DFT results

GGA-PBE run on Hf₄AlN₃ (hafnium aluminum nitride) (P6₃/mmc), +1% biaxial strain in the (0001) plane finished: strain normal to the (0001) plane = -0.738 %
GGA-PBEsol run on FePtNi (P3m1), +1% biaxial strain in the (0001) plane finished: strain normal to the (0001) plane = -0.668 %
GGA-PBEsol run on intermetallic MnFeCo₃Ni₃ (R3̄m), -1.5% biaxial strain in the (0001) plane finished: strain normal to the (0001) plane = 0.673 %
rev-vdW-DF2 run on NbMo2ReS8 (P3m1), -1.5% biaxial strain in the (0001) plane finished: strain normal to the (0001) plane = 0.500 %
GGA-PBEsol run on BaReO₃ (barium rhenium oxide) (P6₃mc), +2% biaxial strain in the (0001) plane finished: strain normal to the (0001) plane = -0.125 %
GGA-PBEsol run on Sn3Se2Te (P-3m1), -1.5% biaxial strain in the (0001) plane finished: strain normal to the (0001) plane = 1.662 %
PBE+D3(BJ) run on ZrVS₄ (zirconium vanadium sulfide) (P6̄m2), +0.5% biaxial strain in the (0001) plane finished: strain normal to the (0001) plane = -0.232 %
PBE+D3(BJ) run on gamma-GaSe (R3m), +0.8% biaxial strain in the (0001) plane finished: strain normal to the (0001) plane = -0.539 %
GGA-PBEsol run on intermetallic Rh₃Co₇ (P3m1), +1% biaxial strain in the (0001) plane finished: strain normal to the (0001) plane = -0.612 %
GGA-PBE run on Cs₄HgCdTe₂ (cesium mercury cadmium telluride) (R3̄m), +1% biaxial strain in the (0001) plane finished: strain normal to the (0001) plane = -0.458 %
rev-vdW-DF2 run on GeSb₂S₄ (R3m), -0.8% biaxial strain in the (0001) plane finished: strain normal to the (0001) plane = 0.904 %
GGA-PBE run on delta3-MoN, +0.75% biaxial strain in the (0001) plane finished: strain normal to the (0001) plane = -0.421 %
r2SCAN+D3(BJ) run on Hf3Zr2S3Se7 (P3m1), +0.75% biaxial strain in the (0001) plane finished: strain normal to the (0001) plane = -0.352 %
PBE+D3(BJ) run on Mo₃WS₄Se₄ (P3m1), -1.2% biaxial strain in the (0001) plane finished: strain normal to the (0001) plane = 0.457 %
GGA-PBE run on Co₃NiSi₈ (cobalt nickel silicide) (R3̄m), +3% biaxial strain in the (0001) plane finished: strain normal to the (0001) plane = -1.926 %
GGA-PBEsol run on In₂PAs (R3m), +3% biaxial strain in the (0001) plane finished: strain normal to the (0001) plane = -1.744 %
GGA-PBEsol run on Nb₄HfC₂N₃ (R3m), +0.8% biaxial strain in the (0001) plane finished: strain normal to the (0001) plane = -0.702 %
GGA-PBE run on intermetallic CoNi₂Cu₂ (R3m), -0.5% biaxial strain in the (0001) plane finished: strain normal to the (0001) plane = 0.310 %
GGA-PBEsol run on MgZn₅O₆ (magnesium zinc oxide) (P3m1), +1% biaxial strain in the (0001) plane finished: strain normal to the (0001) plane = -1.050 %
GGA-PBEsol run on Sn₃SeTe₂ (P3̄m1), -1.2% biaxial strain in the (0001) plane finished: strain normal to the (0001) plane = 1.308 %
GGA-PBEsol run on Hg₂Cd₄SeTe₅ (P3m1), -2.4% biaxial strain in the (0001) plane finished: strain normal to the (0001) plane = 2.066 %
PBE+D3(BJ) run on WSSe (P-3m1), +2% biaxial strain in the (0001) plane finished: strain normal to the (0001) plane = -0.675 %
GGA-PBE run on 2H-CuGaO2 (P63/mmc), -1.5% biaxial strain in the (0001) plane finished: strain normal to the (0001) plane = 0.616 %
GGA-PBEsol run on intermetallic MoPt (P6̄m2), -1% biaxial strain in the (0001) plane finished: strain normal to the (0001) plane = 0.723 %
r2SCAN meta-GGA run on GeSiO₄ (P321), +1% biaxial strain in the (0001) plane finished: strain normal to the (0001) plane = -0.269 %
GGA-PBEsol run on InBNP (P3m1), -1.6% biaxial strain in the (0001) plane finished: strain normal to the (0001) plane = 0.484 %
PBE+D3(BJ) run on Mo₄SSe₇ (P3m1), -0.8% biaxial strain in the (0001) plane finished: strain normal to the (0001) plane = 0.325 %
GGA-PBEsol run on TaSiC₂ (P3m1), +2.4% biaxial strain in the (0001) plane finished: strain normal to the (0001) plane = -1.319 %
GGA-PBE run on W2MoN3 (P3m1), -2% biaxial strain in the (0001) plane finished: strain normal to the (0001) plane = 1.398 %
PBE+D3(BJ) run on Hf₂SSe₃ (P3̄m1), +1% biaxial strain in the (0001) plane finished: strain normal to the (0001) plane = -0.407 %
GGA-PBEsol run on ScTaInC (scandium tantalum indium carbide) (P6₃mc), +1.6% biaxial strain in the (0001) plane finished: strain normal to the (0001) plane = -0.779 %
GGA-PBE run on Sn₇Si₅ (tin silicide) (P3m1), -3% biaxial strain in the (0001) plane finished: strain normal to the (0001) plane = 1.962 %